## Ba2Zn3Ga5 [#72]
r²SCAN results
plasma frequency: 4.10 eV
rms Fermi velocity: 6.04 ×10⁵ m/s
resistivity times mean free path: 19.1 ×10⁻¹⁶ Ω m²
lowest plasma frequency: 3.77 eV
highest plasma frequency: 4.36 eV
resistivity times mean free path along best axis: 17.2 ×10⁻¹⁶ Ω m²

## CsNa2NpO5 [Immm]
r²SCAN results
remark: elastically unstable
density: 5.59 g/cm³

## PbMgHg2F8 [#10]
r²SCAN results
mean electron effective mass: 1.50 m_e

## K2UBr4Cl2 [#12]
r2SCAN+U shifted to the HSE06 gap results
refractive index at long wavelengths: 1.73
electronic permittivity: 2.98
refractive index at 589 nm: 1.76
birefringence at long wavelengths: 0.035
birefringence at 589 nm: 0.041
Abbe number: 28

## Rb2TcI4Br2 [#139]
r2SCAN+rVV10 shifted to the HSE06 gap results
theoretical onset above band gap: 0.34 eV
onset of direct absorption at 10 per μm: 2.31 eV
direct absorption at 589 nm: 0.41 per μm
efficiency of an ideal solar cell 0.5 μm thick by direct absorption: 16.5 %

## Ru2GaGe [#123]
r²SCAN results
nearest neighbours (Ru–Ge): 2.58 Å
nearest neighbours (Ru–Ga): 2.62 Å

## Lu2Sn2O7 [#227]
GW (G0W0 from r2SCAN) results
theoretical least direct gap: 5.00 eV
quasiparticle weight at valence top: 0.78
quasiparticle weight at conduction bottom: 0.84
theoretical band gap with spin-orbit coupling: 4.98 eV
theoretical least direct gap with spin-orbit coupling: 4.98 eV

## Zr2TiBi [#123]
r²SCAN results
interband ε2 (3 eV): 19
interband ε2 (5 eV): 11